Simulation summary

La3Rh2B2N3 [I4/mmm] by r2SCAN -> unscreened Drude plasma energy 3.74 eV, lowest bare plasma energy over all polarisations 3.08 eV, first (lowest) plasmon energy 12.06 eV, solar absorptance of an opaque sample 60 %, VLT (10 nm film) 35 %, spectral extent of optical hyperbolicity 0.14 eV
Cu3TaTeS3 [R3m] by r2SCAN -> Pugh's ratio B/G 1.54, longitudinal elastic wave velocity (vl) 3.74 km/s, transverse sound velocity 2.20 km/s, average speed of sound 2.44 km/s, θ_Debye 259 K, glass limit of κ_lat 0.58 W/(m·K)
Ni6GaSb [P4/mmm] by r2SCAN -> Sb 5s PDOS per atom integrated over occupied states 1.6, DOS-weighted average of E − EF over occupied Sb 5s states -10.92 eV, Sb 5p PDOS per atom integrated over occupied states 3.5, DOS-weighted average of E − EF over occupied Sb 5p states -5.49 eV
Pt4Cu2In2B [I4/mmm] by r2SCAN -> 450 nm reflectance 54 %, 550 nm reflectance 51 %, 633 nm reflectance 47 %, 650 nm reflectance 47 %
C15H15N3OS [P-1] by r2SCAN+rVV10 shifted to the HSE06 gap -> refractive index n for 589 nm light polarised at 53° to the c axis 1.67, refractive index n for 589 nm light polarised at 47° to the c axis 2.01, index of refraction at 35° to the b-axis for a wavelength of 589 nm 2.32
Rb2InGaBr6 [Fm-3m] by r2SCAN+rVV10 -> mean atomic volume 34.0 Å³/atom
KPtF6 [R-3m] by r2SCAN -> formation energy per atom -1.93 eV atom⁻¹
Y4MgAu5 [P4/mmm] by r2SCAN -> N_4d(EF) of Y in states/(eV·Y atom) 0.67, N_5d(EF) of Au in states/(eV·Au atom) 0.075
NaTl3Ce2Se6 [C2/m] by r2SCAN+rVV10 -> formation energy per atom -1.30 eV atom⁻¹
TlNiTcF6 [Imma] by r2SCAN+U -> formation energy per atom -2.18 eV atom⁻¹
Na2TaVSe4 [P-6m2] by r2SCAN -> nearest-neighbour V–Se distance 2.58 Å, nearest-neighbour Ta–Se distance 2.63 Å, nearest-neighbour Na–Se distance 2.92 Å
Sc3IrIn3Si2 [P-62m] by r2SCAN -> DOS(EF) 0.27 per eV per atom
MgCu2Ga [Fm-3m] by r2SCAN -> DOS(EF) 0.20 per eV per atom
Cu2MnSiSe4 [I-42m] by r2SCAN -> m*_DOS (electrons) 0.35 mₑ, 300 K effective density of conduction-band states NC 5.2e+18 cm⁻³, separation between the lowest conduction band and the next one of the same spin 0.64 eV, hole eff. mass 1.4 mₑ, mdh* 2.6 mₑ, Nv at room temperature 1e+20 cm⁻³
CaAg2InS4 [I-42m] by r2SCAN -> Ag 4d PDOS per atom integrated over occupied states 9.7, DOS-weighted average of E − EF over occupied Ag 4d states -4.17 eV, In 5s PDOS per atom integrated over occupied states 1.0, DOS-weighted average of E − EF over occupied In 5s states -6.93 eV, In 5p PDOS per atom integrated over occupied states 1.6, S 3p PDOS per atom integrated over occupied states 4.9
Ba3Zn2Ge4 [C2/m] by r2SCAN -> mean atomic volume 27.5 Å³/atom